Simulation summary

| compound | system | method | remark | net Bader charge of the adsorbate [e] | work-function difference between the surface with and without the adsorbate [eV] | maximum harmonic vibrational wavenumber of the adsorbate [cm-1] |
|---|---|---|---|---|---|---|
| atomic Cl adsorbed on Rh(111) precovered with 11.9 Zn per nm² | 1.01 nm² cell | rev-vdW-DF2 | the surface itself rearranges; the layer rearranges into a higher form than its reference, and a lower one may exist | -0.57 | 0.16 | 228 |